Q: What does PBEsol+SOC give for a (110) slab of NbMnCoGa in F-43m (4.2 Å thin film)?
A: The surface energy σ is 2.25 J m-2.

Task: estimate the r²SCAN result for a (100) slab of MgHf2Ni2 in P4/mbm (7.2 Å thin film).
Answer: surface energy σ 2.07 J m-2

Task: estimate the rMS-RPBEl result for the (110) surface of In2TeS in Pmn21 (15.6 Å film) (remark: doubtful: it includes the strain energy of another functional's geometry).
Answer: surface energy σ 0.13 J m-2

Task: estimate the PET-OMat-S (machine-learned potential) result for a (100) slab of Pb4SnSe5 in Immm (4.3 Å thin film).
Answer: surface energy σ 0.17 J m-2

Task: estimate the GGA-PBEsol result for a (10-10) slab of Ti2NiAl3 in P63/mmc (13.2 Å thin film).
Answer: surface energy σ 1.87 J m-2

Task: estimate the HSE result for a (110) slab of InNiGe in F-43m (6.3 Å thin film) (remark: doubtful: it includes the strain energy of another functional's geometry).
Answer: surface energy σ 1.02 J m-2

Task: estimate the HSE result for the (11-20) surface of KLiS in P63/mmc (8.3 Å film).
Answer: surface energy σ 0.48 J m-2

Task: estimate the r²SCAN result for a (0001) slab of Co in R-3m (6.7 Å thin film).
Answer: surface energy σ 2.29 J m-2
Experiment gives Co (Fm-3m) a mean surface energy of 1.95 J/m² (solid at melting point).

Task: estimate the HISS result for the (11-20) surface of CoPdNi2 in P3m1 (7.7 Å film) (remark: doubtful: it includes the strain energy of another functional's geometry).
Answer: surface energy σ 1.22 J m-2

Task: estimate the HSE result for a (100) slab of Rh2Ge in Pnma (10.8 Å thin film) (remark: doubtful: it includes the strain energy of another functional's geometry).
Answer: surface energy σ 1.98 J m-2

Task: estimate the optPBE-vdW result for the (110) surface of TaNb2Al in P4/mmm (7.2 Å film) (remark: doubtful: it includes the strain energy of another functional's geometry).
Answer: surface energy σ 2.22 J m-2

Task: estimate the MACE-MPA-0 (machine-learned potential) result for the (10-10) surface of BaCa6 in R-3 (9.5 Å film).
Answer: surface energy σ 0.37 J m-2

Q: What does GGA-PBEsol give for a (100) slab of CsTlCu2Cl4 in I222 (7.4 Å thin film)?
A: The surface energy σ is 0.08 J m-2.

Task: estimate the r²SCAN+D3(BJ) result for a (100) slab of Cu8Sn in I4/mmm (7.8 Å thin film).
Answer: surface energy σ 2.01 J m-2

Task: estimate the GGA-PBEsol result for a (11-20) slab of AgInSe2 in R-3m (9.9 Å thin film).
Answer: surface energy σ 0.58 J m-2

Q: What does DFT-LDA give for the (100) surface of Fe4CoPdNi2 in I4mm (9.0 Å film) (remark: doubtful: it includes the strain energy of another functional's geometry)?
A: The surface energy σ is 3.08 J m-2.

Task: estimate the SCAN+rVV10 result for a (001) slab of PdNi2P in Cmcm (13.0 Å thin film) (remark: doubtful: it includes the strain energy of another functional's geometry).
Answer: surface energy σ 2.34 J m-2

Q: What does HSE give for a (110) slab of Sc5Ag4Zn in P4/mmm (7.2 Å thin film) (remark: doubtful: it includes the strain energy of another functional's geometry)?
A: The surface energy σ is 1.30 J m-2.

Q: What does HSE12s give for the (001) surface of Y3Cu2Zn4 in C2/m (7.6 Å film) (remark: doubtful: it includes the strain energy of another functional's geometry)?
A: The surface energy σ is 1.10 J m-2.

Task: estimate the r²SCAN+SOC result for the (11-20) surface of PdCu2Sn2 in P-6m2 (6.6 Å film).
Answer: surface energy σ 0.76 J m-2

Q: What does GGA-PBEsol give for the (110) surface of MgHf4Zn in P4/mmm (8.9 Å film)?
A: The surface energy σ is 1.85 J m-2.

Q: What does HSE give for a (110) slab of Ru2CoCuAl4 in P4mm (6.3 Å thin film) (remark: doubtful: it includes the strain energy of another functional's geometry)?
A: The surface energy σ is 2.01 J m-2.

Q: What does MS0 give for a (010) slab of ZrTi2WN2 in Amm2 (3.5 Å thin film) (remark: doubtful: it includes the strain energy of another functional's geometry)?
A: The surface energy σ is 2.31 J m-2.

Task: estimate the PET-OMat-S (machine-learned potential) result for a (110) slab of Sc2FePt in P4/mmm (9.0 Å thin film).
Answer: surface energy σ 1.36 J m-2

Q: What does r²SCAN give for a (100) slab of Ta2WTiC4 in I-4m2 (8.8 Å thin film)?
A: The surface energy σ is 1.58 J m-2.

Q: What does r²SCAN+SOC give for a (110) slab of Ta2Pd3 in I4/mmm (4.0 Å thin film) (remark: doubtful: it includes the strain energy of another functional's geometry)?
A: The surface energy σ is 2.26 J m-2.

Q: What does HSE give for a (100) slab of TaCo3 in I4/mmm (3.6 Å thin film) (remark: doubtful: it includes the strain energy of another functional's geometry)?
A: The surface energy σ is 2.00 J m-2.

Q: What does GGA-PBEsol give for a (0001) slab of Pd2Ga2Al in P-3m1 (10.3 Å thin film)?
A: The surface energy σ is 1.31 J m-2.

Task: estimate the r²SCAN result for a (100) slab of LaSeO3F in P-1 (9.2 Å thin film).
Answer: surface energy σ 0.40 J m-2

Q: What does MACE-MPA-0 (machine-learned potential) give for a (110) slab of YHf4Co5 in P4/mmm (8.9 Å thin film)?
A: The surface energy σ is 1.48 J m-2.

Q: What does r²SCAN give for a (10-10) slab of MgAu4Zn2Al in R-3m (6.5 Å thin film)?
A: The surface energy σ is 0.97 J m-2.

Q: What does DFT-LDA give for a (0001) slab of ScZr3In3 in P63/m (12.2 Å thin film) (remark: doubtful: it includes the strain energy of another functional's geometry)?
A: The surface energy σ is 1.41 J m-2.